Computed values

Compound & Space group & System & Theory & Remark & Result \\
\hline
IrSi & Pnma & Ca migration by the vacancy mechanism, on Si's site, paired with a vacancy of Si, axes b < a < c & r2SCAN meta-GGA & not checked against measurements; may not be converged with the cell's size; the host rearranges differently round the pair and the lone vacancy & solute-vacancy binding energy (positive if they attract) 1.75 eV \\
gas-phase reaction MoH2Cp2 + Si(CH3)(OSiH3)3 → MoH2(CH3)Cp + Si(OSiH3)3(cyclo[CHCHCHCHCH]) & - & second reactant: a molecular model of a methyl; surface modeled: a low-k organosilicate & transition-state theory with Eckart tunneling on ωB97M-V//ωB97X-D3(BJ) & not checked against measurements & log10 of the rate constant in cm³ molecule⁻¹ s⁻¹ (100 °C, high-pressure limit) -63.2; log10 of the rate constant in cm³ molecule⁻¹ s⁻¹ (200 °C, high-pressure limit) -53.3; log10 of the rate constant in cm³ molecule⁻¹ s⁻¹ (300 °C, high-pressure limit) -46.9; log10 of the rate constant in cm³ molecule⁻¹ s⁻¹ (400 °C, high-pressure limit) -42.3 \\
ZB indium(III) phosphide & - & nitrogen–silicon complex (N$_{\mathrm{P}}$–Si$_{\mathrm{In}}$), charge +1, C3v symmetry, local vibrational mode: the 5th highest of 6, in a phonon gap & r2SCAN meta-GGA & - & share of the mode's kinetic energy (on an In 2.42 Å from the defect's N, the lower in share of 2 such) 0.02; angle of the motion from a ⟨111⟩ direction (for the defect's Si) 6 degrees \\
ditantalum nitride & P-31m, no. 162 & nitrogen-site platinum (Pt$_{\mathrm{N}}$), the lowest of the inequivalent sites, rich limits set by the pure elements or spontaneous vacancies, ignoring other compounds & r2SCAN meta-GGA & not checked against measurements & solution energy (Ta-rich, Pt from bulk Pt) 4.23 eV; solution energy (N-rich, Pt from bulk Pt) 7.31 eV \\
silicon & Fd-3m, no. 227 & He on an interstitial site at the Shockley partial with a 90° angle between Burgers vector and dislocation line, Burgers vector 1/6⟨112⟩, line along ⟨110⟩, glide plane (111), core structure: glide set, with the single-period reconstruction, one defect per 15.4 Å of line & HSE06 on r2SCAN geometries & not checked against measurements & most stable charge state (at the core, Fermi level at mid-gap) 0.00 e; most stable charge state (in the bulk, Fermi level at mid-gap) 0.00 e \\
tantalum mononitride & P-62m, no. 189 & interstitial vanadium diffusion & r2SCAN meta-GGA & not checked against measurements; may not be converged with the cell's size & solution energy at the highest saddle (against bulk V) 9.10 eV \\
O vacancy near the interface of SiO$_{2}$ on the (0001) and (000-1) faces of 4H-SiC & - & 5.6 Å into the amorphous SiO2 from interface 2, the C face, (000-1), of 4H-SiC against SiO2, total charge 0, reaction: Si-Si + a free H atom → Si• + H-Si, or a bridge of H & HISS & one path at one site in one model; not checked against measurements & forward barrier 0.15 eV; reverse barrier 1.31 eV; reaction energy (final less initial state) -1.16 eV \\
zirconium dioxide & Pca2$_{1}$, no. 29 & zirconium-site lithium (Li$_{\mathrm{Zr}}$) & DD-RSH-CAM & - & distance from the Li atom to its nearest neighbour, O (charge +2) 1.93 Å; displacement of the Li atom from the lattice site (charge +2) 0.63 Å; displacement of the Li atom from the lattice site (charge +1) 0.38 Å \\
initially bare Ag(100), after adsorbing 12.0 O per nm² & - & 1.33 nm² cell & r2SCAN+rVV10 & a rebuilt layer, which a real surface needn't reach; from a provisional projection & mean ICOHP of the intact back bonds to Ag before the modification (surface Ag bonded to 2 O of the added atoms) -0.62 eV; mean ICOHP of the intact back bonds to Ag after the modification (surface Ag bonded to 2 O of the added atoms) -0.39 eV \\
α-SiO$_{2}$ (quartz) (10-10) with 7.6 vicinal Si–OH per nm² & - & etch step (*O)3Si(OH) + H2O(g) → (*O)2Si(OH)2 + *OH (H2O breaking the Si-O back bond), 1.31 nm² cell & rev-vdW-DF2//r2SCAN+rVV10 & not checked against measurements & adsorption energy before reaction (negative if bound) -0.61 eV; reaction energy (from the separated reactants to the product) 0.13 eV; reaction energy (from the separated reactants to the product, at the best site found) -0.05 eV \\
gas-phase addition MoO2(acac)2 + Si2H6 → MoO(SiH3O)(SiH3)(acac)2 & - & acac: acetylacetonate & transition-state theory with Eckart tunneling on ωB97M-V//ωB97X-D3(BJ) & not checked against measurements; a lower saddle may exist; may be far slower at low pressure & log10 of the reaction probability per collision (100 °C, high-pressure limit) -30.1; log10 of the reaction probability per collision (200 °C, high-pressure limit) -25.2; log10 of the reaction probability per collision (300 °C, high-pressure limit) -22.0; log10 of the reaction probability per collision (400 °C, high-pressure limit) -19.7 \\
gaseous cyclohexene & - & - & binary-encounter-Bethe (BEB) theory on G0W0 levels//ωB97X-D3(BJ) & not checked against measurements & electron energy at the peak of the ionization cross section 72 eV \\
single Mn atom adsorbed on the Cu(110) surface at a biaxial tensile strain of 1.5% & - & - & transition-state theory on r2SCAN+rVV10 & not checked against measurements; only a scale, as the barrier is under 3 kT & rate per path of hopping in the easiest direction (250 °C) 1.1e+11 s⁻¹; rate per path of hopping in the easiest direction (400 °C) 2e+11 s⁻¹ \\
reaction Hf(cyclo[CCHCHCHCH])Cp(NH)* → HfCp(NH)* + cyclo[CCHCHCHCH]* on Hf/N-terminated HfN(100) & - & - & r2SCAN+rVV10//rev-vdW-DF2 & the same calculation in rev-vdW-DF2 missed its lab check & activation barrier from the adsorbed reactant 1.20 eV \\
tetragonal (P42/nmc) HfO2 with Sr on 3.12% of the cation sites, compensating vacancies on 1.56% of the O sites and uncompensated vacancies on 1.56% of the O sites & - & stress-free, one quasi-random Hf31SrO62 cell & DFT-LDA & the same calculation in r2SCAN+rVV10 missed its lab check; the tetragonal cell is distorted, and is tetragonal only on average & mean static permittivity (at fixed strain) 27.5; lowest principal static permittivity (at fixed strain) 22.1; middle principal static permittivity (at fixed strain) 28.7; highest principal static permittivity (at fixed strain) 31.6 \\
amorphous Ga2O3 & - & O atom (bonded to 3 Ga; 3.14 Å from the defect) at an O vacancy holding two H (charge 0; as two H on metals; the missing O was bonded to 3 Ga; nearest metals Ga at 1.7 Å, Ga at 2.1 Å, Ga at 2.9 Å, Ga at 3.2 Å and Ga at 3.5 Å) & r2SCAN meta-GGA & not checked against measurements; a learned potential made the glass; with the core hole its sign may differ & initial-state O 1s binding-energy shift (relative to its element's mean in the defect-free film) -0.51 eV; initial-state O 1s binding-energy shift (relative to the same atom without the defect) 0.22 eV \\